Simulation summary

crystal	symmetry	theory	remark	highest zone-center phonon [cm⁻¹]
Zr2Si	I4/mcm	DFT (r2SCAN)	without LO-TO splitting	339
InGa5Sb6	P3m1	DFT (r2SCAN)	without LO-TO splitting	224
VCu	P4/mmm	optB86b-vdW	without LO-TO splitting	283
CdZnOS	P4/nmm	hybrid DFT (HSE06)	without LO-TO splitting	601